First-principles data

## AgNi₂Mg₄Li₂ (space group Cm)
MACE-MPA-0 (machine-learned potential) results
enthalpy of mixing ΔH_mix from the P3̄m1 end members Mg₆Ni₂Ag and Li₆Ni₂Ag: -25.89 meV per atom